Calculated properties

the study of adsorption in the RPA (on RPBE's orbitals and structures) predicts that the half-Heusler MgPdSb (110) surface has an energy of on-top H relative to its most favourable other adsorption site in the random phase approximation of 0.02 eV.
the study of adsorption in the RPA (on RPBE's orbitals and structures) gives the AgAsPt5 (001) surface (P4/mmm) an energy of on-top H relative to its most favourable other adsorption site in the random phase approximation of 0.15 eV.
the study of adsorption in the RPA (on RPBE's orbitals and structures) gives the MgPd2Si (130) surface (Cmcm) an energy of on-top H relative to its most favourable other adsorption site in the random phase approximation of 0.20 eV.